DFT results

* silicon–fluorine bond scission in Si(OH)3-F on reaction with OH⁻ under aqueous conditions, 1 M etchant, 4 more waters treated explicitly, associative channel: ωB97M-V/SMD//B3LYP-D4 (remark: this method missed its lab check; the change with temperature is unreliable) Gibbs energy barrier at 80 °C (largest rise from the reactants or any minimum reached first) 46.2 kJ/mol, log10 of the Eyring rate per bond in s⁻¹ (80 °C, 1 mol/L of etchant) 6.0
* cleavage of the Sc–O bond by aqueous OH⁻ in the ScF2(H2O)-OSc(OH)2(H2O) cluster model of Sc2O3, reactants plus 3 explicit H2O, etchant conc. 1 M, hydrolysis route: ωB97M-V/SMD//B3LYP-D4 (remark: this method missed its lab check; the change with temperature is unreliable; the metal has fewer neighbors than in many solids, so may react far more easily than its film; the metal may hold too few waters; ωB97M-V's barriers on metals are below measured ones; forms with a further bridge, which can be much lower, were left out) Gibbs energy barrier at 80 °C (largest rise from the reactants or any minimum reached first) 38.0 kJ/mol, log10 of the Eyring rate per bond in s⁻¹ (80 °C, 1 mol/L of etchant) 7.2
* Si-O hydrolysis step in acidic wet etching of SiO2 (modeled by the Si(OH)3-OSi(OSiH3)3 cluster) with aqueous H3O⁺, 1 M etchant, 3 more waters treated explicitly, associative channel: ωB97M-V/SMD//B3LYP-D4 (remark: this method missed its lab check; the change with temperature is unreliable; probably too high, as the hydronium must stay beside the bond) Gibbs energy barrier at 80 °C (largest rise from the reactants or any minimum reached first) 98.5 kJ/mol, log10 of the Eyring rate per bond in s⁻¹ (80 °C, 1 mol/L of etchant) -1.7, Gibbs energy barrier at 160 °C (largest rise from the reactants or any minimum reached first) 116.2 kJ/mol, log10 of the Eyring rate per bond in s⁻¹ (160 °C, 1 mol/L of etchant) -1.1
* reaction of F⁻ in water that breaks the Si-O bond of Si(OH)3-OSi(CH3)3 (cluster model of a silylated oxide or low-k film), 1 M etchant, 3 more waters treated explicitly, associative channel: ωB97M-V/SMD//B3LYP-D4 (remark: this method missed its lab check; the change with temperature is unreliable) Gibbs energy barrier at 80 °C (largest rise from the reactants or any minimum reached first) 88.4 kJ/mol, log10 of the Eyring rate per bond in s⁻¹ (80 °C, 1 mol/L of etchant) -0.2
* Si-O bond-breaking step in the aqueous etch of Si(CH3)2(OH)-OSi(OH)3 (low-k organosilicate glass cluster model) by two HF, 1 M pre-complexed etchant, +3 explicit H2O, associative route: ωB97M-V/SMD//B3LYP-D4 (remark: this method missed its lab check; the change with temperature is unreliable) Gibbs energy barrier at 80 °C (largest rise from the reactants or any minimum reached first) 77.4 kJ/mol, log10 of the Eyring rate per bond in s⁻¹ (80 °C, 1 mol/L of preassociated etchant) 1.4
* Ge(GeH3)(OH)2-GeH3 + F⁻ reaction in water (Ge-Ge cleavage, Ge cluster model), 1 extra explicit H2O, 1 M etchant, associative mechanism: ωB97M-V/SMD//B3LYP-D4 (remark: this method missed its lab check; the change with temperature is unreliable; with so few waters the barrier may be far off; ωB97M-V's barriers for Ge and SiGe are far above those from measured etch rates) Gibbs energy barrier at 80 °C (largest rise from the reactants or any minimum reached first) 86.8 kJ/mol, log10 of the Eyring rate per bond in s⁻¹ (80 °C, 1 mol/L of etchant) 0.0
* aqueous cleavage of the Si-O bond of Si(OH)2F-OH by HO2⁻ (keeping its O-O bond), 1 M etchant, 3 more waters treated explicitly, associative channel: ωB97M-V/SMD//B3LYP-D4 (remark: this method missed its lab check; the change with temperature is unreliable) Gibbs energy barrier at 80 °C (largest rise from the reactants or any minimum reached first) 58.4 kJ/mol, log10 of the Eyring rate per bond in s⁻¹ (80 °C, 1 mol/L of etchant) 4.2
* the aqueous cleavage of the Si-Si bond of Si(SiH3)(OH)2-SiH3 (a cluster model of silicon) by HF2⁻, 1 further explicit water, etchant at 1 mol/L, associative path: ωB97M-V/SMD//B3LYP-D4 (remark: this method missed its lab check; the change with temperature is unreliable; with so few waters the barrier may be far off) Gibbs energy barrier at 80 °C (largest rise from the reactants or any minimum reached first) 61.3 kJ/mol, log10 of the Eyring rate per bond in s⁻¹ (80 °C, 1 mol/L of etchant) 3.8
* H2O2 oxidation of the Si–H bond in Si(OSiH3)2(SiH3)-H in water in the presence of NH3 (cluster model of native oxide on Si), 1 mol dm⁻³ preassociated etchant, 3 further water molecules treated explicitly, oxidation in more than one elementary step: ωB97M-V/SMD//B3LYP-D4 (remark: this method missed its lab check; the change with temperature is unreliable; probably too high, as this functional overestimates saddles with a long O-O bond) Gibbs energy barrier at 80 °C (largest rise from the reactants or any minimum reached first) 94.8 kJ/mol, log10 of the Eyring rate per bond in s⁻¹ (80 °C, 1 mol/L of preassociated etchant) -1.2
* aqueous cleavage of the Si-As bond of SiH2(OH)-AsH2 (a cluster model of arsenic-doped silicon) by HF2⁻ with NH4⁺, 1 M pre-complexed etchant, +3 explicit H2O, associative route: ωB97M-V/SMD//B3LYP-D4 (remark: this method missed its lab check; the change with temperature is unreliable) Gibbs energy barrier at 80 °C (largest rise from the reactants or any minimum reached first) 61.4 kJ/mol, log10 of the Eyring rate per bond in s⁻¹ (80 °C, 1 mol/L of preassociated etchant) 3.8
* Si-N bond-breaking reaction in wet etching of silicon nitride by aqueous F⁻ (cluster model SiF3-NHSiH3), 1 M etchant, 6 more waters treated explicitly, associative channel: ωB97M-V/SMD//B3LYP-D4 (remark: this method missed its lab check; the change with temperature is unreliable; another path, with a much lower barrier, may be taken instead; ωB97M-V's Si-N barriers are far below those from measured etch rates) Gibbs energy barrier at 80 °C (largest rise from the reactants or any minimum reached first) 37.6 kJ/mol, log10 of the Eyring rate per bond in s⁻¹ (80 °C, 1 mol/L of etchant) 7.3
* the aqueous cleavage of the Si-Si bond of SiH(SiH3)2-SiH3 (a cluster model of silicon) by OH⁻, 1 further explicit water, etchant at 1 mol/L, associative path: ωB97M-V/SMD//B3LYP-D4 (remark: this method missed its lab check; the change with temperature is unreliable; with so few waters the barrier may be far off) Gibbs energy barrier at 80 °C (largest rise from the reactants or any minimum reached first) 40.5 kJ/mol, log10 of the Eyring rate per bond in s⁻¹ (80 °C, 1 mol/L of etchant) 6.9
* aqueous cleavage of the In-O bond of In(OH)2(H2O)-OSn(OH)3 (a cluster model of an oxide of In, Ga, Zn or Sn, such as IGZO or ITO) by water, hydrolytic cleavage in neat water with 3 additional explicit waters: ωB97M-V/SMD//B3LYP-D4 (remark: this method missed its lab check; the change with temperature is unreliable; the metal has fewer neighbors than in many solids, so may react far more easily than its film; the metal may hold too few waters; ωB97M-V's barriers on metals are below measured ones; forms with a further bridge, which can be much lower, were left out) Gibbs energy barrier at 80 °C (largest rise from the reactants or any minimum reached first) 49.3 kJ/mol, log10 of the Eyring rate per bond in s⁻¹ (80 °C, in pure water) 5.6, Gibbs energy barrier at 160 °C (largest rise from the reactants or any minimum reached first) 51.0 kJ/mol, log10 of the Eyring rate per bond in s⁻¹ (160 °C, in pure water) 6.8
* H3PO4-induced Hf–N bond rupture in the oxidized hafnium nitride surface model HfF3-NH2 under aqueous conditions, pathway with the entering group first bound to the metal, at 1 M etchant with 3 more explicit waters: ωB97M-V/SMD//B3LYP-D4 (remark: this method missed its lab check; the change with temperature is unreliable; the metal has fewer neighbors than in many solids, so may react far more easily than its film; the metal may hold too few waters; ωB97M-V's barriers on metals are below measured ones) Gibbs energy barrier at 80 °C (largest rise from the reactants or any minimum reached first) 49.6 kJ/mol, log10 of the Eyring rate per bond in s⁻¹ (80 °C, 1 mol/L of etchant) 5.5, Gibbs energy barrier at 160 °C (largest rise from the reactants or any minimum reached first) 51.2 kJ/mol, log10 of the Eyring rate per bond in s⁻¹ (160 °C, 1 mol/L of etchant) 6.8
* aq. HO2⁻ oxidation of SiF3-SiH2SiH3 (Si-Si bond, Si cluster model), stepwise oxidation mechanism, 3 additional explicit waters, etchant concentration 1 mol/L: ωB97M-V/SMD//B3LYP-D4 (remark: this method missed its lab check; the change with temperature is unreliable; another path, with a much lower barrier, may be taken instead) Gibbs energy barrier at 80 °C (largest rise from the reactants or any minimum reached first) 66.5 kJ/mol, log10 of the Eyring rate per bond in s⁻¹ (80 °C, 1 mol/L of etchant) 3.0
* splitting of the silicon–hydrogen bond of Si(OSiH3)(SiH3)2–H (a cluster mimicking the native oxide film on silicon) by HF2⁻ in water, 1 M etchant, 3 more waters treated explicitly, associative channel: ωB97M-V/SMD//B3LYP-D4 (remark: this method missed its lab check; the change with temperature is unreliable) Gibbs energy barrier at 80 °C (largest rise from the reactants or any minimum reached first) 73.9 kJ/mol, log10 of the Eyring rate per bond in s⁻¹ (80 °C, 1 mol/L of etchant) 1.9
* water-mediated, AcOH-assisted scission of the Si–N bond in Si(NH2)3–N(SiH3)2 (silicon nitride cluster model) in aqueous solution, 1 M etchant, 3 more waters treated explicitly, associative channel: ωB97M-V/SMD//B3LYP-D4 (remark: this method missed its lab check; the change with temperature is unreliable; probably overstates the barrier, as another protonated group would leave first; ωB97M-V's Si-N barriers are far below those from measured etch rates) Gibbs energy barrier at 80 °C (largest rise from the reactants or any minimum reached first, even off the path) 60.9 kJ/mol, log10 of the Eyring rate per bond in s⁻¹ (80 °C, 1 mol/L of etchant) 3.9